Simulation summary

cubic boron nitride, Be-on-B substitution adjacent to a N vacancy (BeB–VN), charge +1, spin 1/2, about C3v symmetry, nucleus: B with 4 N at 1.55 to 1.57 Å, 2.57 Å from the atom with the most spin, mean of 3 alike, the lower in isotropic coupling's size of 2 such by DD-PBE0 on HSE06 geometries => a_iso(¹¹B) 2.58 MHz, dipolar hyperfine coupling T of ¹¹B (A∥ = a_iso + 2T) 0.73 MHz, atomic spin population (Voronoi partitioning) 0.003 electrons